Simulation summary

C16H10ZnN4O2 (P-1), -1.2% strain applied along the [100] axis by vdW-DF => calculated band gap 2.56 eV
Sn4CdTe5 (I4) by DFT-HSE06 => density of states within about 0.2 eV of the Fermi level 0.081 states/eV per atom
AgAu7 (Fm-3m) by DFT-HSE06 => density of states within about 0.2 eV of the Fermi level 0.267 states/eV per atom
GaPdMg2O6 (R3) by DFT-r2SCAN => density 5.257 g/cm³, mean distance to the nearest neighbour 1.964 Å, lattice constant a 5.094 Å, lattice constant c 13.53 Å, mean distance from the Pd site to its 6 nearest neighbours 1.990 Å
Pb4Ge3Sn (Cmm2), (100)-plane biaxial strain: +1% by DFT-HSE06 => calculated band gap 0.00 eV
C18H10Cl2O2S2 (P-1), -1.2% uniaxial strain along [100] by r²SCAN+D3(BJ) (remark: doubtful) => hole mass (harmonic mean over directions) 8.217 m_e
SrZn2YTe4 (P2/m) by MACE-MPA-0 (machine-learned potential) => volume 30.3 Å³ per atom
Na4IrS4 (C2/m) by DFT-HSE06 (remark: not the ground state) => magnetic moment 0.33 μB per atom
methylammonium hexafluorosilicate (C2/c), under 3 GPa pressure by rVV10 => volume 7.6 Å³ per atom
AgPt4Mg (F-43m) by DFT-PBEsol => bulk modulus 186 GPa
Cu2ScLuO2Se2 (P4mm), under 10 GPa pressure by DFT-r2SCAN => volume 14.1 Å³ per atom
Ni2Pt2Co3Mo (P-4m2), under 4 GPa pressure by DFT-r2SCAN => magnetic moment 0.68 μB per atom
MnVBaP2 (I-4m2) by SevenNet-l3i5 (machine-learned potential) => volume 19.3 Å³ per atom
AuLiH2 (R-3m) by DFT-r2SCAN => volume 10.6 Å³ per atom
CsKCa2P2 (P4mm) by TPSS (remark: doubtful: it includes the strain energy of another functional's geometry) => formation energy -0.86 eV per atom
In6Mg2SrBa (C222), (001)-plane biaxial strain: -3% by TM => density of states within about 0.2 eV of the Fermi level 0.327 states/eV per atom